Fe2IrAg4Au5 in P4/mmm | r²SCAN | largest atomic magnetic moment: 3.28 μB | net magnetization: 0.00 T | unsigned degree of spin polarisation at EF: 0.00 % | E(lowest non-FM order) − E(FM): -101 meV per magnetic atom
GdMnNi2Cu2 in Cmmm | r²SCAN | largest atomic magnetic moment: 7.20 μB | net magnetization: 0.44 T | unsigned degree of spin polarisation at EF: 42 % | E(lowest non-FM order) − E(FM): -117 meV per magnetic atom
K3SrTe in P4/nmm | r²SCAN | largest atomic magnetic moment: 0.03 μB | net magnetization: 0.02 T | unsigned degree of spin polarisation at EF: 15 %
V2CSb in P63/mmc | r²SCAN | largest atomic magnetic moment: 0.69 μB | net magnetization: 0.00 T | unsigned degree of spin polarisation at EF: 0.00 % | E(lowest non-FM order) − E(FM): -24 meV per magnetic atom
Ti4Pd in I4/mmm | r²SCAN | largest atomic magnetic moment: 0.81 μB | net magnetization: 0.00 T | unsigned degree of spin polarisation at EF: 0.00 % | E(lowest non-FM order) − E(FM): -33 meV per magnetic atom
NiMnO3 in Pnma | r²SCAN+U | largest atomic magnetic moment: 2.58 μB | net magnetization: 0.00 T | E(lowest non-FM order) − E(FM): -17 meV per magnetic atom; vs experimental value: NiMnO3 (R-3): ordered moment = 2.2 μB (for Mn, neutron diffraction); NiMnO3 (ilmenite, R-3): saturation magnetisation = 0.126 T (298 K)
Nd3Ni2Ta3O14 in C2 | r²SCAN+U (remark: 4f moments left out) | largest atomic magnetic moment: 1.72 μB | net magnetization: 0.00 T | E(lowest non-FM order) − E(FM): -2 meV per magnetic atom
Ni5O8 in P-1 | r²SCAN+U (remark: the magnetic order is undecided) | largest atomic magnetic moment: 1.57 μB | net magnetization: 0.39 T | E(lowest non-FM order) − E(FM): 1 meV per magnetic atom
CrO2 in Pbcn | r²SCAN | largest atomic magnetic moment: 1.87 μB | net magnetization: 0.84 T | unsigned degree of spin polarisation at EF: 100 % | E(lowest non-FM order) − E(FM): 62 meV per magnetic atom; vs experimental value: CrO2 (P42/mnm): saturation magnetisation = 0.647 T (298 K)
K2MnV2O7 in P-421m | r²SCAN+U | largest atomic magnetic moment: 4.01 μB | net magnetization: 0.00 T | E(lowest non-FM order) − E(FM): -1 meV per magnetic atom
Ca3Fe5GaAs6 in P1 | r²SCAN | largest atomic magnetic moment: 2.97 μB | net magnetization: 0.00 T | E(lowest non-FM order) − E(FM): -113 meV per magnetic atom
NiMn2GeO6 in R3 | r²SCAN+U | largest atomic magnetic moment: 4.08 μB | net magnetization: 0.70 T | E(lowest non-FM order) − E(FM): -18 meV per magnetic atom
NiIrO4 in Cmmm | r²SCAN | largest atomic magnetic moment: 1.48 μB | net magnetization: 0.00 T | unsigned degree of spin polarisation at EF: 0.00 % | E(lowest non-FM order) − E(FM): -18 meV per magnetic atom
L10 FeNi | r²SCAN | largest atomic magnetic moment: 2.95 μB | net magnetization: 1.84 T | unsigned degree of spin polarisation at EF: 55 % | E(lowest non-FM order) − E(FM): 136 meV per magnetic atom; vs experimental value: Fe0.5Ni0.5 (alloy, Fm-3m): ordered moment = 2.54 μB (single crystal, for Fe, 300 K, disordered, neutron scattering); FeNi (Fm-3m): saturation magnetisation = 1.596 T (298 K)
Ba3BiN6 in Pm-3 | r²SCAN | largest atomic magnetic moment: 0.11 μB | net magnetization: 0.00 T | unsigned degree of spin polarisation at EF: 0.00 %
ScCrTeO6 in P-31c | r²SCAN+U | largest atomic magnetic moment: 2.42 μB | net magnetization: 0.00 T | E(lowest non-FM order) − E(FM): -7 meV per magnetic atom